Calculated properties

half-Heusler HfNiSi | r²SCAN | volumetric mass density: 9.27 g/cm³ | signed distance to the hull of all other phases (positive above): 58 meV per atom
TaFe2Ru9Ga2Al4 (P-1) | r²SCAN | volumetric mass density: 9.91 g/cm³ | signed distance to the hull of all other phases (positive above): 13 meV per atom | cohesive energy per atom: 5.74 eV/atom | total density of states (TDOS) at E_F: 0.68 per eV per atom
InGa2As3 (I-4m2) | r2SCAN+rVV10 | volumetric mass density: 5.46 g/cm³ | signed distance to the hull of all other phases (positive above): 21 meV per atom | cohesive energy per atom: 3.38 eV/atom
Ho13Cr5Sb6O42 (P-1) | r2SCAN+U | volumetric mass density: 7.91 g/cm³ | signed distance to the hull of all other phases (positive above): -3 meV per atom